Simulation summary

When a nearest-neighbor v$_\text{Ga}$–Be$_\text{Ga}$ pair in hexagonal GaN (net magnetization 1 μB (q = +1), 0 μB (q = 0), metastable geometry for q = 0) is calculated with HSE06 (remark: the same atoms are lower as another defect; such barriers missed their lab check, and real ones can be far lower), the classical e⁻ capture barrier (CCD curve crossing, q$_{initial}$ = +1) is 0.26 eV, the nonradiative electron capture barrier in the Marcus approximation, charge state +1 before capture is 0.24 eV and the Marcus activation energy for hole capture by the defect in charge state 0 is 0.38 eV. We ran r2SCAN on a Bi$_\text{Ga}$ center in β-Ga$_{2}$O$_{3}$ (Ga site, CN = 6 (O), d$_{avg}$ = 2.00 Å, M = 0 μB (q = +2), 1 μB (q = +1)) (remark: from an extrapolated curve; such barriers missed their lab check, and real ones can be far lower) and found that its classical e⁻ capture barrier (CCD curve crossing, q$_{initial}$ = +2) is 0.16 eV. When La on Hf's site in HfO2 in Pca21 (net spin 2 μB at charge +1 and 1 μB at charge 0, in a metastable form at charge 0) is calculated with HISS (remark: the same atoms are lower as another defect; such barriers missed their lab check, and real ones can be far lower), the classical thermal barrier for hole capture from the 1D configuration-coordinate model, starting charge state 0 is 0.01 eV and the Marcus activation energy for hole capture by the defect in charge state 0 is 0.03 eV. We ran r2SCAN on a nearest-neighbor C$_\text{i}$–C$_\text{i}$ pair in 4H-SiC (μ$_{tot}$(q = +2) = 0 μB, μ$_{tot}$(q = +1) = 1 μB) (remark: from an extrapolated curve; such barriers missed their lab check, and real ones can be far lower) and found that its classical e⁻ capture barrier (CCD curve crossing, q$_{initial}$ = +2) is 1.88 eV. We ran r2SCAN on a nearest-neighbor v$_\text{Al}$–Be$_\text{Al}$ pair in wurtzite AlN (μ$_{tot}$(q = -2) = 0 μB, μ$_{tot}$(q = -3) = 1 μB) (remark: the spin is unsure; may be a broken-symmetry spin state; the pair isn't bound at some charges; the carrier's state changes on the way, so the curve is extrapolated; from an extrapolated curve; such barriers missed their lab check, and real ones can be far lower) and found that its classical e⁻ capture barrier (CCD curve crossing, q$_{initial}$ = -2) is 1.49 eV. We ran r2SCAN on a H$_\text{i}$ center in θ-Al$_{2}$O$_{3}$ in C2/m (μ$_{tot}$(q = 0) = 1 μB, μ$_{tot}$(q = -1) = 0 μB) (remark: one charge is never the lowest (negative U); from an extrapolated curve; such barriers missed their lab check, and real ones can be far lower) and found that its classical e⁻ capture barrier (CCD curve crossing, q$_{initial}$ = 0) is 0.01 eV and its classical thermal barrier for hole capture from the 1D configuration-coordinate model, starting charge state -1 is 0.06 eV. When a Zr$_\text{i}$ center in monoclinic ZrO$_{2}$ in P2$_{1}$/c (μ$_{tot}$(q = +3) = 1 μB, μ$_{tot}$(q = +2) = 0 μB) is calculated with r2SCAN (remark: such barriers missed their lab check, and real ones can be far lower), the classical e⁻ capture barrier (CCD curve crossing, q$_{initial}$ = +3) is 0.23 eV and the nonradiative electron capture barrier in the Marcus approximation, charge state +3 before capture is 0.13 eV. We ran HSE06 on a nearest-neighbor N$_\text{O}$–Li$_\text{Zn}$ pair in InGaZnO$_{4}$ in P2/m (cations ordered, O site, first shell of 2 Ga + 2 Zn with mean distance 2.03 Å, m$_{tot}$ = 1 μB at q = +3 and 2 μB at q = +2, metastable (not lowest-energy) state at q = +3) (remark: it has rearranged away from the named sites; one charge is never the lowest (negative U); one charge would lose its carrier to a band; such barriers missed their lab check, and real ones can be far lower) and found that its classical thermal barrier for hole capture from the 1D configuration-coordinate model, starting charge state +2 is 0.39 eV. When a Rh$_\text{Hf}$ center in ordered Hf$_{0.5}$Zr$_{0.5}$O$_{2}$ in Pc (μ$_{tot}$(q = 0) = 1 μB, μ$_{tot}$(q = -1) = 0 μB) is calculated with HSE06 (remark: such barriers missed their lab check, and real ones can be far lower), the classical e⁻ capture barrier (CCD curve crossing, q$_{initial}$ = 0) is 2.15 eV and the nonradiative electron capture barrier in the Marcus approximation, charge state 0 before capture is 2.17 eV. When a nearest-neighbor Si$_\text{i}$–Ge$_\text{Si}$ pair in diamond cubic Si (μ$_{tot}$(q = +2) = 0 μB, μ$_{tot}$(q = +1) = 1 μB) is calculated with HSE06 (remark: one charge is never the lowest (negative U); such barriers missed their lab check, and real ones can be far lower), the classical thermal barrier for hole capture from the 1D configuration-coordinate model, starting charge state +1 is 0.10 eV. We ran DD-r2SCAN on P on O's site in rutile SnO2 in P42/mnm (net spin 1 μB at charge +4 and 0 μB at charge +3) (remark: it has rearranged away from the named sites; one charge is never the lowest (negative U); the same atoms are lower as another defect; an unsure charge correction; such barriers missed their lab check, and real ones can be far lower) and found that its classical thermal barrier for hole capture from the 1D configuration-coordinate model, starting charge state +3 is 1.87 eV. We ran HSE06 on an Os$_\text{Ti}$ center in rutile TiO$_{2}$ (μ$_{tot}$(q = -1) = 1 μB, μ$_{tot}$(q = -2) = 0 μB) (remark: the spin is unsure; depends on the cell's size; such barriers missed their lab check, and real ones can be far lower) and found that its classical e⁻ capture barrier (CCD curve crossing, q$_{initial}$ = -1) is 0.01 eV and its nonradiative electron capture barrier in the Marcus approximation, charge state -1 before capture is 0.01 eV. When a nearest-neighbor Zr$_\text{Si}$–As$_\text{Si}$ pair in α-quartz SiO$_{2}$ in P3$_{2}$21 (μ$_{tot}$(q = 0) = 1 μB, μ$_{tot}$(q = -1) = 0 μB) is calculated with r2SCAN (remark: one charge is never the lowest (negative U); such barriers missed their lab check, and real ones can be far lower), the classical e⁻ capture barrier (CCD curve crossing, q$_{initial}$ = 0) is 0.47 eV, the nonradiative electron capture barrier in the Marcus approximation, charge state 0 before capture is 0.56 eV and the Marcus activation energy for hole capture by the defect in charge state -1 is 0.16 eV.